crystal & symmetry & functional & atomic volume [Å3/atom] \\
\hline
ErNiZnSi2 & Cmmm & r²SCAN & 16.6 \\